DFT results

Task: estimate the HSE06 hybrid DFT result for RbMg4Sb3 in P4/mmm (remark: doubtful: it includes the strain energy of another functional's geometry).
Answer: E$_f$ -0.58 eV/atom

Task: estimate the DFT (PBEsol) result for SrNbF$_7$ in P2$_1$/m.
Answer: average electronic part of the relative permittivity 2.605 and long-wavelength index of refraction (isotropic average) 1.614